compound  system  method  remark  initial-state O 1s binding-energy shift (relative to its element's mean in the defect-free film) [eV]  initial-state O 1s binding-energy shift (relative to the same atom without the defect) [eV]
low-density amorphous InGaZnO4 (5.53 g/cm³)  O atom (bonded to 3 Ga; 3.03 Å from the defect) at interstitial H (charge -1; as a hydroxyl; nearest metals Ga at 2.4 Å, Zn at 2.5 Å, Zn at 2.5 Å, Zn at 2.9 Å and Ga at 3.1 Å)  r2SCAN  not checked against measurements; a learned potential made the glass; it may ionize in a larger cell; metals trap two of the electrons, and in HSE06 such forms are almost never as stable as charge +1; includes a lasting rearrangement of the glass; without the cell's charged background, about 0.2 eV higher per unit of positive charge; with the core hole its sign may differ  -0.15  -0.30